Calculated properties

HSE06 gives BaSnN₂ in P4/nmm a magnetic moment of 0.00 μB per atom.

HSE06 gives MgZnO₂ in R3̄m a magnetic moment of 0.00 μB per atom.

r2SCAN+rVV10 gives La₃InTe₂ in Immm a magnetic moment of 0.00 μB per atom.

r2SCAN predicts that Ba2SrCaCl8 in I4/mmm has a magnetic moment of 0.00 μB per atom.

r2SCAN gives magnesium selenite in Pnma a magnetic moment of 0.00 μB per atom.

r2SCAN predicts that Nb₂N₃ in P4̄m2 has a magnetic moment of 0.00 μB per atom.

PBEsol gives Ti₂Rh₃Ga in C2/m a magnetic moment of 0.00 μB per atom.

r2SCAN gives Li2Zr4O3 in R-3m a magnetic moment of 0.00 μB per atom.

r2SCAN+rVV10 gives NaGaGe₂Se₆ in Cc a magnetic moment of 0.00 μB per atom.

r2SCAN predicts that TcFe₂Pd₅ in I4/mmm has a magnetic moment of 0.00 μB per atom.

r2SCAN predicts that TiMnAl in Cmcm has a magnetic moment of 0.60 μB per atom.

r2SCAN gives Ag₈Al₇MoF₃₂ in P1̄ (remark: the magnetic order is undecided) a magnetic moment of 0.06 μB per atom.